First-principles data

formula & space group & theory & K$_0$ [GPa] \\
\hline
InScGaAlO$_6$ & No. 8 & MACE-MPA-0 (machine-learned potential) & 141 \\
ordered ScTa$_{0.5}$Nb$_{0.5}$O$_4$ & No. 5 & SevenNet-0 (machine-learned potential) & 133 \\
ScInGa$_3$AlN$_6$ & No. 8 & MACE-MPA-0 (machine-learned potential) & 140 \\
In$_5$GaP$_3$Sb$_3$ & No. 6 & PET-MAD-S 1.6 (machine-learned potential) & 53 \\
ordered MgSi$_{0.75}$Ge$_{0.25}$N$_2$ & No. 1 & PET-OMat-S (machine-learned potential) & 163 \\
ordered AlP$_{0.5}$As$_{0.25}$Sb$_{0.25}$ & No. 25 & GFN1-xTB (tight binding) & 69 \\
ZnHg$_2$S$_2$Se & No. 1 & PET-OMAD-S (machine-learned potential) & 60 \\
In$_4$AsN$_2$Sb & No. 25 & PET-MAD-S 1.6 (machine-learned potential) & 79 \\